Computed values

Y₂RuSnC (space group P4/mmm, tetragonal) was studied in r2SCAN, where its electric field gradient (EFG) Vzz at tin nuclei equals -15.1 ×10²¹ V/m², its EFG asymmetry parameter η at the Sn site equals 0.00, its electric field gradient (EFG) Vzz at carbon nuclei equals -2.87 ×10²¹ V/m² and its EFG asymmetry parameter η at the C site equals 0.00.
Within r2SCAN, Mg₃Pt₂Sn (space group Pmc2₁, orthorhombic) is found to have an imaginary part of the interband dielectric function at 0.5 eV of 95, an imaginary part of the interband dielectric function at 0.75 eV of 71, an imaginary part of the interband dielectric function at 1 eV of 54, an imaginary part of the interband dielectric function at 1.25 eV of 38, an imaginary part of the interband dielectric function at 1.5 eV of 31 and an imaginary part of the interband dielectric function at 2 eV of 15.
Within r2SCAN, BaSrLaBiO₆ (space group P222, orthorhombic) is found to have a NN Bi–O separation of 2.10 Å, a NN La–O separation of 2.35 Å, a NN Sr–O separation of 2.52 Å and a NN Ba–O separation of 2.71 Å.
ZrIrPdAl (space group F4̄3m, cubic) was studied in r2SCAN, where its DOS at the Fermi level (SOC included) equals 0.51 per eV per atom.
Within r2SCAN+rVV10, CaBi2S4 (space group R-3m) is found to have a K/G of 1.64, a longitudinal acoustic velocity of 3.58 km/s, a transverse elastic wave velocity vt of 2.08 km/s, an average sound velocity of 2.31 km/s, a Debye temperature of 234 K and a minimum phonon thermal conductivity of 0.50 W/m·K.
Within r2SCAN, FeCo₃ (space group P4/mmm, tetragonal) is found to have a mean Bader charge on iron atoms of 0.18 e and a mean Bader charge on cobalt atoms of -0.06 e.
Within r2SCAN+U, InMoF6 (space group Fm-3m) is found to have a saturation magnetization of 0.25 T.
CsLaHgI₆ (space group C2, monoclinic) was studied in r2SCAN+rVV10, where its cesium 5p occupation number per atom equals 6.0, its occupied Cs 5p band center relative to the valence band maximum equals -7.31 eV, its lanthanum 5d occupation number per atom equals 1.7, its lanthanum 4f occupation number per atom equals 0.2, its occupied La 4f band center relative to the valence band maximum equals -0.64 eV and its mercury 5d occupation number per atom equals 10.
Within r2SCAN, SrTiRh (space group P4/nmm) is found to have a mean atomic volume of 26.4 Å³ per atom.
Sr4Fe3IrO12 (space group P4/m) was studied in r2SCAN+U, where its in-plane electron effective mass m*ab equals 2.1 m0 and its me*[001] equals 0.43 m0.
WNi₂Rh₃ (space group Cmmm, orthorhombic) was studied in r2SCAN, where its saturation magnetization equals 0.26 T and its spin polarization at the Fermi level equals -10 %.
Within r2SCAN, ZrPtAl₂ (space group Cmcm, orthorhombic) is found to have a zirconium 4d occupation number per atom of 3.0, an occupied Zr 4d band center relative to the Fermi level of -2.54 eV, a platinum 5d occupation number per atom of 9.0, an occupied Pt 5d band center relative to the Fermi level of -4.67 eV, an aluminum 3p occupation number per atom of 2.3 and an occupied Al 3p band center relative to the Fermi level of -3.77 eV.
Within r2SCAN, Mo₅C₂ (space group C2/c, monoclinic) is found to have a rigidity modulus of 126 GPa, an E-modulus of 332 GPa, a Poisson's ratio (μ) of 0.31, a density ρ of 9.23 g/cm³, a bulk modulus −V(∂P/∂V) of 298 GPa and a universal anisotropy index A^U of 0.22.
Within r2SCAN, Ca₅CuO₆ (space group C2/m, monoclinic) is found to have a magnetic moment of 0.00 μB per atom.
Within r2SCAN shifted to the HSE06 gap, Ba₂Si₃O₈ (space group P2₁, monoclinic) is found to have a long-wavelength index of refraction of 1.62, an ε_inf of 2.64, a refractive index n (λ = 589 nm) of 1.64, a Δn (long-wavelength limit) of 0.022, a 589 nm birefringence of 0.023 and an Abbe's number of 67. As measured, Ba2Si3O8 (P21/c) has a refractive index of 1.625 (at 589 nm, middle principal value).
Within r2SCAN, MnCoPtZn (space group F-43m) is found to have an unscreened free-electron (Drude) plasma energy of 4.20 eV, a lowest bulk plasmon energy of 14.16 eV, an αs (opaque sample) of 41 %, a luminous transmittance of a 10 nm thick film of 21 % and an average interband ε₂ between 800 and 2500 nm of 31.
Within r2SCAN, YFeRuP₂ (space group I4̄m2, tetragonal) is found to have an Y 4d PDOS at EF (states/eV/Y atom) of 0.42, a Fe 3d PDOS at EF (states/eV/Fe atom) of 0.81, a Ru 4d PDOS at EF (states/eV/Ru atom) of 0.39 and a P 3p PDOS at EF (states/eV/P atom) of 0.12.
Within r2SCAN, Ti₅SbP₂ (space group I4/mcm, tetragonal) is found to have a L* value of 76, a CIELAB a* of 1, a CIE 1976 b* coordinate of 8 and a CIELAB chroma C* of 8.
SrPdGe₂Si (space group I4mm, tetragonal) was studied in r2SCAN, where its Pd quadrupolar coupling constant CQ (absolute value) equals 61.3 MHz, its highest-frequency Pd NQR line equals 18.4 MHz, its electric field gradient (EFG) Vzz at germanium nuclei equals 8.94 ×10²¹ V/m², its EFG asymmetry parameter η at the Ge site equals 0.86, its Ge quadrupolar coupling constant CQ (absolute value) equals 42.4 MHz and its highest-frequency Ge NQR line equals 6.62 MHz.
Cs₄TlPu₃O₁₂ (space group C2/m, monoclinic) was studied in r2SCAN, where its CBM effective mass equals 3.10 m0.
K3UCl7 (space group Cm) was studied in HSE06, where its calculated minimum direct energy gap equals 3.23 eV.
Within HSE06, Ce₅N₄F (space group C2/m, monoclinic) is found to have a calculated bandgap energy of 0.00 eV.
Within r2SCAN, HfMn2Ge2 (space group I4/mmm) is found to have a DOS at the Fermi level (SOC included) of 0.43 per eV per atom.
Within r2SCAN, Sc₅GeO₅ (space group C2/m, monoclinic) is found to have a plasma frequency of 2.53 eV, a Fermi-surface rms average of vF of 4.17 ×10⁵ m/s, a product of electrical resistivity ρ and carrier mean free path λ of 33.6 ×10⁻¹⁶ Ω m², a lowest plasma frequency ωp of 1.55 eV, a maximum plasma frequency of 3.68 eV and a best-axis ρλ of 16.9 ×10⁻¹⁶ Ω m².
MnPdPt4As (space group P4/mmm) was studied in r2SCAN, where its DOS at the Fermi level (SOC included) equals 0.34 per eV per atom.
C₁₅H₂₀O₃ (space group P1̄, triclinic) was studied in r2SCAN with spin–orbit coupling, where its hole-band spin splitting equals 0.00 meV, its linear-in-k valence-band spin-splitting parameter equals 0.00 eV Å, its spin-orbit-induced spin splitting in the conduction band equals 0.00 meV and its conduction band spin splitting parameter αc equals 0.00 eV Å.
Within r2SCAN+rVV10 shifted to the HSE06 gap, Rb₂CuBr₃ (space group Pnma, orthorhombic) is found to have a na(589 nm) of 1.77, a real part of the refractive index for E ∥ b at 589 nm of 1.80 and a n (E ∥ c, λ = 589 nm) of 1.76.
V₂MoTe₅Se (space group Cm, monoclinic) was studied in r2SCAN+rVV10, where its largest magnetic moment from the spin density integrated over an atomic sphere equals 1.28 μ_B and its min E(other magnetic orders) − min E(altermagnetic orders) equals -119 meV per magnetic atom.
PbCuPuS₃ (space group P2₁/m, monoclinic) was studied in r2SCAN shifted to the HSE06 gap, where its calculated excess of the optical onset over the energy gap equals 0.07 eV, its E_onset (direct absorption, α = 10/μm) equals 2.30 eV, its direct absorption coefficient at 589 nm equals 6.0 per μm and its photovoltaic efficiency limit of a 0.5 μm film from direct optical transitions equals 22.9 %.
Zr₃Cu₄Ga₄ (space group Immm, orthorhombic) was studied in r2SCAN, where its imaginary part of the interband dielectric function at 0.5 eV equals 41, its imaginary part of the interband dielectric function at 0.75 eV equals 45, its imaginary part of the interband dielectric function at 1 eV equals 39, its imaginary part of the interband dielectric function at 1.25 eV equals 31, its imaginary part of the interband dielectric function at 1.5 eV equals 22 and its imaginary part of the interband dielectric function at 2 eV equals 20.
RhPdAs (space group F4̄3m, cubic) was studied in r2SCAN, where its L* value equals 73, its CIELAB a* equals 9, its CIE 1976 b* coordinate equals 9 and its CIELAB chroma C* equals 13.
Within r2SCAN+rVV10 shifted to the HSE06 gap, C₂₂H₁₉NOSe (space group P1, triclinic) is found to have a long-wavelength index of refraction of 1.85, an ε_inf of 3.40, a refractive index n (λ = 589 nm) of 1.92, a Δn (long-wavelength limit) of 0.157, a 589 nm birefringence of 0.142 and an Abbe's number of 12.